Computed values

## Co2 La1 Mn1 in Pmmn
r²SCAN results
magnetization M: 1.54 μ_B/atom